Computed values

When scheelite-type ScVO4 in I41/a is calculated with HSE06+BSE, the binding energy E_b of the lowest-energy direct exciton is 0.791 eV, the lowest bright exciton energy is 3.474 eV and the BSE refractive index at 589 nm is 2.427.